DFT results

At the WC level, RuV$_{5}$Ge$_{2}$ (P$\bar{4}$m2) (-0.8% axial strain in the [100] direction) shows an electronic density of states near the Fermi level (within about 0.2 eV) of 0.557 states/eV per atom. According to r2SCAN+rVV10, TlH$_{2}$N (P2$_{1}$/m) (under biaxial strain of +0.5% in the (001) plane) has a lattice parameter a of 5.579 Å, a b-axis lattice constant of 3.509 Å, a unit-cell parameter c of 5.608 Å, a ρ$_{calc}$ of 6.869 g cm⁻³, an average nearest-neighbor distance of 1.379 Å and a shortest center-to-vertex distance in the N coordination polyhedron of 1.025 Å. According to PET-OMAD-S (machine-learned potential), delafossite CuYO$_{2}$ (R$\bar{3}$m) (under biaxial strain of +1.2% in the (10$\bar{1}$0) plane) has a V/N of 15.3 Å3/atom. According to DFT (PBEsol), Co$_{3}$Ru$_{7}$Nb$_{2}$ (Pm) has a V/N of 13.2 Å3/atom. According to PBEsol+DMFT, Mn4Pt5 (I4/mmm) (remark: not the ground state) has a max. long-lived d moment (PM state) of 3.809 μ_B and a highest instantaneous on-site magnetic moment of the d electrons of 3.932 μ_B. At the HSE06 hybrid DFT level, SiGe (R3m) shows a ρ$_{calc}$ of 3.923 g cm⁻³, an average nearest-neighbor distance of 2.384 Å, a lattice parameter a of 7.842 Å and a unit-cell parameter c of 9.607 Å. According to DFT (PBEsol), AgSr$_{2}$Sb (Fm$\bar{3}$m) has a formation energy per atom of -0.70 eV/atom. At the DFT-LDA level, antifluorite potassium oxide shows a Hill-averaged Poisson ratio of 0.316, a v$_{L}$ (polycrystal) of 4.740 km/s, a polycrystalline transverse sound velocity of 2.457 km/s and a Debye temperature (elastic) of 302.8 K. At the r2SCAN meta-GGA level, tapiolite iron(II) tantalate shows a highest spin moment of any atom of 3.666 μ_B. In experiments on FeTa2O6 (P42/mnm), the ordered moment is 4.08 μB (for Fe). According to evGW0@r2SCAN, Pb$_{5}$S$_{2}$Se$_{2}$Te (C2/m) (-0.75% axial strain in the [010] direction) has a computed E$_{gap}$ of 0.75 eV. At the PET-OMAD-S (machine-learned potential) level, Bi$_{6}$Y$_{5}$La (C2/m) shows a V/N of 31.3 Å3/atom. At the r2SCAN+D3(BJ) level, Mo$_{3}$S$_{2}$Se$_{4}$ (Cm) (+2.25% (001) biaxial strain, out-of-plane dimension fixed) shows an average nearest-neighbor distance of 2.459 Å, a shortest center-to-vertex distance in the Se coordination polyhedron of 2.521 Å and a first-shell Se bond distance (max.) of 2.541 Å.